First-principles data

Cd$_{2}$AlPN$_{4}$ in Pmn2$_{1}$ by MGGAC -> orientationally averaged effective hole mass (harmonic average) 1.364 m_0
NaAgF$_{2}$ (sodium silver fluoride) in P2$_{1}$/m by HISS (remark: doubtful) -> orientationally averaged effective hole mass (harmonic average) 2.009 m_0
TiSi$_{3}$C$_{4}$ in Pmm2 by DFT-LDA -> orientationally averaged effective hole mass (harmonic average) 1.070 m_0
LiYS$_{2}$ (lithium yttrium sulfide) in P$\bar{3}$m1 by TASK -> orientationally averaged effective hole mass (harmonic average) 0.625 m_0
NaInRuH6 in P312 by HSE06 hybrid DFT (remark: doubtful) -> orientationally averaged effective hole mass (harmonic average) 5.328 m_0
ZrGeO$_{4}$ in I4$_{1}$/amd by DFT (PBEsol) -> orientationally averaged effective hole mass (harmonic average) 2.347 m_0, isotropic shear modulus μ (Hill approximation) 84.77 GPa, aggregate Young's modulus Y (VRH) 223.5 GPa, C$_{11}$ 356.2 GPa, C$_{12}$ 79.55 GPa, C$_{13}$ 141.5 GPa
Sc2AlGaW2O12 in P-3 by DFT (PBEsol) -> orientationally averaged effective hole mass (harmonic average) 1.020 m_0, isotropic shear modulus μ (Hill approximation) 97.06 GPa, aggregate Young's modulus Y (VRH) 248.9 GPa, highest Gamma-point phonon wavenumber of the calculated cell 809.0 cm⁻¹, ΔE$_{mix}$ vs. P$\bar{3}$1c ScAlWO$_{6}$ and P$\bar{3}$1c ScGaWO$_{6}$ -0.603 meV/atom, polycrystalline Poisson's ratio ν (Hill average) 0.282
kesterite Ag$_{2}$ZnSiS$_{4}$ by DFT-LDA -> orientationally averaged effective hole mass (harmonic average) 0.859 m_0
Na$_{2}$Al$_{2}$SeS$_{3}$ in P1 by r2SCAN meta-GGA (remark: doubtful) -> orientationally averaged effective hole mass (harmonic average) 1.692 m_0
TiSiC$_{2}$ in P6$_{3}$mc by rMS-RPBEl -> orientationally averaged effective hole mass (harmonic average) 0.666 m_0
BaTiAs$_{2}$S$_{8}$ in P$\bar{3}$ by GLLB-SC -> orientationally averaged effective hole mass (harmonic average) 1.285 m_0
MgCdSeTe in Cc by DFT-LDA -> orientationally averaged effective hole mass (harmonic average) 0.280 m_0
Ca$_{2}$MnI$_{6}$ (calcium manganese iodide) in P$\bar{3}$1m by r²SCAN+rVV10 (remark: doubtful) -> orientationally averaged effective hole mass (harmonic average) 1.083 m_0
ZnAl$_{2}$Te$_{4}$ (zinc aluminum telluride) in I$\bar{4}$, on the lattice of CdAl2Te4 by DFT-LDA -> orientationally averaged effective hole mass (harmonic average) 0.294 m_0
KGeO6I in P312 by r2SCAN meta-GGA (remark: doubtful) -> orientationally averaged effective hole mass (harmonic average) 4.956 m_0
Sc$_{4}$GaAs$_{5}$ (scandium gallium arsenide) in Imm2 by r2SCAN meta-GGA -> orientationally averaged effective hole mass (harmonic average) 1.127 m_0